We ran r2SCAN ΔSCF on the Cl-Si pair (Cl_C–Si_C) in 4H-carborundum (P6₃mc) (4H polytype, charge +3, on the C site with 4 Si at 1.89 Å, atom: C with 4 Si at 1.82 to 1.91 Å, 3.2 Å from the defect) (remark: such values missed their lab check) and found that its C 1s BE shift referenced to the same crystallographic site in the pristine host is 1.39 eV, its C 1s core-level shift with respect to the site-averaged pristine bulk value is 1.36 eV, its initial-state term of ΔEB(C 1s) (defective minus perfect crystal, same site) is 1.40 eV and its final-state contribution to the C 1s core-level shift relative to the same site in the perfect crystal is -0.01 eV.
When a C atom (bonded to 2 F and C) of intact adsorbed hexafluorobutadiene on clean β-Si₃N₄(0001) slab (coverage 0.67 per nm²) is calculated with PBEsol ΔSCF on r2SCAN+rVV10 geometries (remark: not checked against measurements; the surface is metastable, as it has a lower form; at best metastable, as a reacted form is lower; less sure, as electrons probably drifted into a level that the hole pulls down), the C 1s binding energy shift relative to C bonded to 2 F and C in gas-phase C₄F₆ is 0.27 eV.
When the C-S pair (C_N–S_N) in c-boron nitride (charge 0, atom: C with 4 B at 1.54 to 1.56 Å, part of the defect) is calculated with r2SCAN ΔSCF (remark: such values missed their lab check), the C 1s XPS chemical shift vs. C on the N site (q = -1) is 0.91 eV, the initial-state component of the C 1s XPS chemical shift, referenced to carbon substituting for nitrogen in the -1 charge state is 1.00 eV and the core-hole screening contribution to the C 1s binding-energy shift with respect to substitutional C_N with charge -1 is -0.09 eV.
We ran r2SCAN ΔSCF on r2SCAN+rVV10 geometries on a C atom (in C4H10Ga; bonded to 2 H, C and Ga; C-C 1.53 Å, C-Ga 1.97 Å) of the adsorbed product of the step O-H* + GaEt3 → O-GaEt2* + C2H6 on hydroxylated cubic bixbyite In₂O₃(111) (3.4 bridging OH/nm²) (coverage 0.56 per nm²) (remark: not checked against measurements; the product may have lower forms) and found that its ΔEB(C 1s) vs. C bonded to 2 H, C and Ga in the free GaEt3 molecule is -1.73 eV, its initial-state part of the C 1s binding-energy shift relative to C bonded to 2 H, C and Ga in gaseous triethylgallium is -0.74 eV and its final-state (screening) part of the C 1s shift (relative to C bonded to 2 H, C and Ga in gaseous GaEt3) is -0.99 eV.
When a C atom (in C6H18N3Ti; bonded to 3 H and N; one of 6 alike) of the adsorbed product of the step Ti(NMe2)4 → Ti(NMe2)3* + NMe2* on clean (100) surface of germanium with p(2×2) ordering of buckled dimers (coverage 0.78 per nm²) is calculated with PBEsol ΔSCF on r2SCAN+rVV10 geometries (remark: not checked against measurements; the product may have lower forms), the C 1s core-level shift referenced to C with 3 H neighbours and one N neighbour in Ti(NMe2)4 vapour, averaged over 8 such atoms is -0.27 eV.
When a C atom (bonded to H and 3 F) of intact adsorbed CHF3 on monoclinic HfO₂ with a fluorinated (001) face carrying bridging fluorine at an areal density of 7.6 nm⁻² (coverage 0.95 per nm²) is calculated with PBEsol ΔSCF on r2SCAN+rVV10 geometries (remark: not checked against measurements; one of several forms of this termination; the surface is metastable, as it has a lower form; less sure, as electrons probably drifted into a level that the hole pulls down), the C 1s XPS chemical shift with respect to C bound to H and 3 F in gas-phase CHF₃ is -0.95 eV.
We ran all-electron r2SCAN ΔSCF on r2SCAN+rVV10 geometries on a C atom (bonded to 2 H and 2 C; C-C 1.50 to 1.52 Å) of gaseous butanal (isolated molecule) and found that its C 1s chemical shift referenced to the carbon atom bonded to 4 H in the free CH₄ molecule is 0.29 eV.
We ran r2SCAN ΔSCF on HSE06 geometries on a C atom (bonded to 1 C at 1.58 Å and 3 Si at 1.89 to 1.96 Å; 1.7 Å from the defect's centre; 3.7 Å into the 4H-SiC from the interface) at a Si vacancy (charge -1; spin moment 1 μB; 2.2 Å into the 4H-SiC from the interface) in a stack of SiO₂/4H-SiC(112̄0) stack (remark: atoms' shifts narrowly missed their lab check; one small model of the interface; the mean of any spin-split line; includes a wider rearrangement of the stack; atoms move off their sites) and found that its C 1s core-level shift relative to the same atom in the defect-free structure is 0.28 eV.
When a C atom (in CH3; bonded to 3 H, and to Pt of the surface; one of 3 alike) of the adsorbed product of the step AlMe2* → AlMe* + Me* (earlier: AlMe3 monomer dissociates at its bond to Me) on adsorbate-free Pt (111) facet (coverage 0.94 per nm²) is calculated with PBEsol ΔSCF on r2SCAN+rVV10 geometries (remark: not checked against measurements; one Me had left the Al atom beforehand, which the equation doesn't show; the program warned about the relaxation's electronic state; the product may have lower forms), the ΔBE(C 1s) vs. C bonded to 3 H and Al in AlMe3(g) (adsorbate-free surface work function added) is -0.76 eV.
We ran PBEsol ΔSCF on r2SCAN+rVV10 geometries on a C atom (bonded to H and 2 C; one of 3 alike) of intact adsorbed pyridine on bare, unpassivated (110) In₀.₅Ga₀.₅As (coverage 0.69 per nm²) (remark: not checked against measurements; the alloy is an ordered stand-in; less sure, as electrons probably drifted into a level that the hole pulls down) and found that its core-level C 1s binding-energy shift relative to C bonded to H and 2 C in gaseous pyridine, a mean over 3 such atoms is -0.61 eV.
When a C atom (bonded to 3 H and O; one of 5 alike) of intact adsorbed Ta(OMe)5 on silanol-terminated SiO₂ (α-cristobalite, (101) face) with 4.9 single ≡Si–OH sites per nm² (coverage 0.61 per nm²) is calculated with PBEsol ΔSCF on r2SCAN+rVV10 geometries (remark: not checked against measurements), the core-level C 1s binding-energy shift (relative to C bonded to 3 H and O in gaseous Ta(OMe)5) is -0.27 eV.
We ran r2SCAN ΔSCF on r2SCAN+rVV10 geometries on a C atom (in C2H5; bonded to 3 H and C) of reacted ZnEt2 (split into C2H5Zn (on Ga and O) and C2H5 (on Ga)) on clean β-Ga₂O₃(010) slab (coverage 0.73 per nm²) (remark: not checked against measurements; the surface is metastable, as it has a lower form; other products may be lower) and found that its core-level C 1s binding-energy shift relative to C bonded to 3 H and C in gaseous ZnEt2 is 0.22 eV, its initial-state part of the C 1s shift (relative to C bonded to 3 H and C in gaseous ZnEt2) is 1.64 eV and its final-state (screening) part of the C 1s shift relative to C bonded to 3 H and C in gaseous ZnEt2 is -1.42 eV.
We ran r2SCAN ΔSCF on r2SCAN+rVV10 geometries on a C atom (bonded to 3 H and Si; C-Si 1.85 Å; one of 2 alike) of intact adsorbed SiMe3(OMe) on bare α-Al2O3(0001) (coverage 0.73 per nm²) (remark: not checked against measurements; at best metastable, as a reacted form is lower) and found that its C 1s CLS relative to the C bound to 3 H and Si in gas-phase SiMe3(OMe) is -0.29 eV.
We ran PBEsol ΔSCF on r2SCAN+rVV10 geometries on a C atom (in C5H2F6O2; bonded to 2 C and O) of reacted hexafluoroacetylacetone (enol) (inserted into a surface Si-Si bond) on Si(100)-(2×1), with one NH2 and one H on each dimer, and every NH2 on the same side of the row (coverage 0.85 per nm²) (remark: not checked against measurements; other products may be lower; less sure, as electrons probably drifted into a level that the hole pulls down) and found that its ΔEB(C 1s) vs. C bonded to O and 2 C in Hhfac(g) (heavy-neighbor distances 1.31, 1.36 and 1.52 Å) is -3.21 eV.
When a C atom (in CO; bonded to O, and to Co of the surface) of the adsorbed product of the step CCTBA → CO* + C11H10Co2O5* (CCTBA dissociates at its Co-C bond) on bare Co(0001) (coverage 1.19 per nm²) is calculated with PBEsol ΔSCF on r2SCAN+rVV10 geometries (remark: not checked against measurements; the product may have lower forms), the core-level C 1s binding-energy shift (relative to C bonded to O and Co in gaseous CCTBA, a mean over 6 such atoms, after adding the adsorbate-free surface's work function) is -2.37 eV.
We ran r2SCAN ΔSCF on r2SCAN+rVV10 geometries on a C atom (in C2H8NOSn; bonded to 3 H and N; one of 2 alike) of the adsorbed product of the step (O)2Sn(NMe2)2* + H2O → (O)2Sn(NMe2)(OH)* + HNMe2 (earlier: Sn(NMe2)4 binds at O-H and loses NMe2 as HNMe2, then the grafted group loses NMe2 as HNMe2 to another O-H) on hydroxylated rutile SnO₂(110) slab, 4.7 terminal OH and 4.7 μ-OH per nm² (coverage 0.78 per nm²) (remark: not checked against measurements; one NMe2 had taken a further hydrogen beforehand, which the equation doesn't show; the product may have lower forms) and found that its C 1s core-electron binding energy shift (ΔCEBE) relative to C attached to 3 H and one N in gaseous Sn(N(CH3)2)4 is 0.33 eV, its initial-state shift ΔE_init(C 1s) relative to C bonded to 3 H and N in a free Sn(NMe2)4 molecule is 1.09 eV and its screening part of the carbon 1s chemical shift, ref. C bound to 3 H and N in gaseous TDMASn is -0.76 eV.
We ran PBEsol ΔSCF on r2SCAN+rVV10 geometries on a C atom (bonded to H and 2 C, and to Ga of the surface) of intact adsorbed MgCp2 on bare, unpassivated (110) GaAs (coverage 0.74 per nm²) (remark: not checked against measurements; partly dissociated, with a bond stretched by over 18%) and found that its C 1s core-level shift (CLS) referenced to the C atom with H, 2 C and Mg neighbors in an isolated MgCp2 molecule is -1.02 eV.
When a C atom (in C7H12HfNO; bonded to 3 H and N; one of 2 alike) of the adsorbed product of the step O-Hf(C5H5)(NMe2)2* + H2O → O-Hf(C5H5)(NMe2)(OH)* + HNMe2 (earlier: HfCp(NMe2)3 binds at O-H and loses NMe2 as HNMe2) on hydroxylated (001) surface of monoclinic ZrO₂ with 7.5 bridging OH groups per nm² (coverage 0.93 per nm²) is calculated with HSE06 ΔSCF on r2SCAN+rVV10 geometries (remark: not checked against measurements; the product may have lower forms), the ΔBE(C 1s) vs. C bonded to 3 H and 1 N in HfCp(NMe2)3(g) is -0.45 eV.
When a C atom (bonded to H and 2 C; C-C 1.39 to 1.40 Å; one of 2 alike) of gaseous benzenethiol (PhSH) (isolated molecule) is calculated with all-electron r2SCAN ΔSCF on r2SCAN+rVV10 geometries, the C 1s chemical shift referenced to the carbon atom bonded to 4 H in the free CH₄ molecule is -0.62 eV.
We ran RPBE ΔSCF on r2SCAN+rVV10 geometries on a C atom (bonded to 3 H and Si; one of 3 alike) of intact adsorbed SiMe3(OMe) on adsorbate-free Ru (0001) facet (coverage 0.99 per nm²) (remark: not checked against measurements; the hole is probably overscreened in this small cell; a charge-transfer final state, so the main line may lie higher) and found that its core-level C 1s binding-energy shift (relative to C bonded to 3 H and Si in gaseous SiMe3(OMe), after adding the adsorbate-free surface's work function) is 0.18 eV.
When a C atom (bonded to 3 H and Al) of intact adsorbed AlMeCl2 on adsorbate-free Mo (110) facet (coverage 0.89 per nm²) is calculated with r2SCAN ΔSCF on r2SCAN+rVV10 geometries (remark: not checked against measurements; at best metastable, as a reacted form is lower; a charge-transfer final state, so the main line may lie higher), the core-level C 1s binding-energy shift (relative to C bonded to 3 H and Al in gaseous AlMeCl2, after adding the adsorbate-free surface's work function) is -2.40 eV and the final-state (screening) part of the C 1s shift (relative to C bonded to 3 H and Al in gaseous AlMeCl2, after adding the adsorbate-free surface's work function) is -1.98 eV.
When a C atom (bonded to 3 H and Al) of intact adsorbed AlMe3 on AlN(0001), with three F for every four top Al atoms (coverage 1.00 per nm²) is calculated with PBEsol ΔSCF on r2SCAN+rVV10 geometries (remark: not checked against measurements; the slab has an unscreened polarization field; a bond of the surface opens), the C 1s core-level shift with respect to C bound to 3 H and Al in gaseous TMA is -0.18 eV.
When a C atom (bonded to H and 2 C, and to Ni of the surface) of intact adsorbed RuCp2 on pristine (010) facet of Pnma NiSi (smallest lattice constant b) (coverage 0.89 per nm²) is calculated with RPBE ΔSCF on r2SCAN+rVV10 geometries (remark: not checked against measurements; the thin slab distorts; the surface is metastable, as it has a lower form; partly dissociated, with a bond stretched by over 18%), the vacuum-referenced C 1s binding-energy shift (work function of the adsorbate-free surface added) vs. C bonded to H, 2 C and Ru in gas-phase bis(cyclopentadienyl)ruthenium is -1.30 eV.
We ran RPBE ΔSCF on r2SCAN+rVV10 geometries on a C atom (in C2H6N; bonded to 3 H and N; C-N 1.46 Å; one of 3 alike) of the adsorbed product of the step Hf(NMe2)3* → Hf(NMe2)2* + NMe2* (earlier: Hf(NMe2)4 dissociates at its bond to NMe2) on bare, unpassivated (100) TiN (coverage 0.86 per nm²) (remark: not checked against measurements; the program warned about the relaxation's electronic state; the product may have lower forms) and found that its core-level C 1s binding-energy shift (relative to C bonded to 3 H and N in gaseous Hf(NMe2)4, a mean over 8 such atoms, after adding the adsorbate-free surface's work function) is -2.46 eV.
When a C atom (in C12H33N4Zr; bonded to 3 H and N; one of 4 alike) of reacted Zr(NEtMe)4 (turned into C12H33N4Zr (with H from the slab, on Ga and O)) on amorphous InGaZnO4 with 6.9 OH per nm² (coverage 0.43 per nm²) is calculated with HSE06 ΔSCF on r2SCAN+rVV10 geometries (remark: not checked against measurements; one small patch, and a learned potential made the glass; the surface is metastable, as it has a lower form; other products may be lower), the core-electron binding-energy shift, C 1s, relative to C bonded to 3 H and N in Zr(NEtMe)4 gas, averaged over 4 such sites is -0.84 eV.
When a C atom (bonded to 3 H and Al, and to W of the surface; one of 3 alike) of intact adsorbed AlMe3 on bare W(110) (coverage 0.88 per nm²) is calculated with PBEsol ΔSCF on r2SCAN+rVV10 geometries (remark: not checked against measurements; at best metastable, as a reacted form is lower), the ΔBE(C 1s) vs. C bonded to 3 H and Al in AlMe3(g) (adsorbate-free surface work function added) is -1.15 eV.
We ran HSE06 ΔSCF on r2SCAN+rVV10 geometries on a C atom (bonded to 3 H and Si; one of 3 alike) of intact adsorbed SiMe3Cl on clean (0001) surface of hexagonal La₂O₃ (coverage 0.83 per nm²) (remark: not checked against measurements; at best metastable, as a reacted form is lower; a little less sure, as it converged slowly) and found that its C 1s core-level shift with respect to C bound to 3 H and Si in gaseous trimethylchlorosilane is -0.76 eV.
When a C atom (in C8H21N2Si; bonded to 3 C and N; C-C 1.52 to 1.53 Å, C-N 1.52 Å) of reacted SiH2(NHtBu)2 (split into C8H21N2Si (on Co and Si) and H (on Co and Si)) on clean CoSi₂(111) surface with Si–Co–Si trilayer termination (coverage 0.91 per nm²) is calculated with RPBE ΔSCF on r2SCAN+rVV10 geometries (remark: not checked against measurements; other products may be lower), the core-level C 1s binding-energy shift (relative to C bonded to N and 3 C in gaseous SiH2(NHtBu)2, after adding the adsorbate-free surface's work function) is -0.14 eV.
We ran r2SCAN ΔSCF on r2SCAN+rVV10 geometries on a C atom (in C3H8O2Ti; bonded to H, O and 2 C) of the adsorbed product of the step (O)2Ti(OiPr)2* + H2O → (O)2Ti(OH)(OiPr)* + iPrOH (earlier: Ti(OiPr)4 binds at O-H and loses OiPr as iPrOH, then the grafted group loses OiPr as iPrOH to another O-H) on hydroxylated anatase TiO₂(001) surface (4.7 terminal OH/nm²) (coverage 0.78 per nm²) (remark: not checked against measurements; the real surface's full reconstruction is left out; the product may have lower forms) and found that its core-level C 1s binding-energy shift (relative to C bonded to H, O and 2 C in gaseous Ti(OiPr)4) is -0.16 eV, its initial-state part of the C 1s shift (relative to C bonded to H, O and 2 C in gaseous Ti(OiPr)4) is 0.70 eV and its final-state (screening) part of the C 1s shift (relative to C bonded to H, O and 2 C in gaseous Ti(OiPr)4) is -0.86 eV.
When a C atom (in C2H6InO; bonded to 3 H and C) of the adsorbed product of the step O-InEt2* + H2O → O-InEt(OH)* + C2H6 (earlier: InEt3 binds at O-H and loses Et as C2H6) on hydroxylated w-ZnO(0001) with a bridging OH coverage of 5.6 nm⁻² (coverage 0.92 per nm²) is calculated with PBEsol ΔSCF on r2SCAN+rVV10 geometries (remark: not checked against measurements; the slab has an unscreened polarization field; the product may have lower forms), the core-level C 1s binding-energy shift (relative to C bonded to 3 H and C in gaseous InEt3) is -1.54 eV.
We ran PBEsol ΔSCF on r2SCAN+rVV10 geometries on a C atom (in C2H6ClSi; bonded to 3 H and Si; one of 2 alike) of reacted SiMe2Cl2 (split into C2H6ClSi (on Ir and O) and Cl (on Ir)) on Ir(111), with a quarter layer of O in fcc hollows (2×2) (coverage 0.98 per nm²) (remark: not checked against measurements; other products may be lower) and found that its core-level C 1s binding-energy shift (relative to C bonded to 3 H and Si in gaseous SiMe2Cl2, after adding the adsorbate-free surface's work function) is -1.17 eV.
We ran RPBE ΔSCF on r2SCAN+rVV10 geometries on a C atom (bonded to 3 H and N; C-N 1.47 Å; one of 3 alike) of intact adsorbed W(NtBu)2(NMe2)2 on bare (001) surface of C54-TiSi₂ (coverage 0.64 per nm²) (remark: not checked against measurements; the thin slab distorts; the surface is metastable, as it has a lower form; partly dissociated, with a bond stretched by over 18%; a bond of the surface opens) and found that its core-level C 1s binding-energy shift (relative to C bonded to 3 H and N in gaseous W(NtBu)2(NMe2)2, after adding the adsorbate-free surface's work function) is -1.96 eV.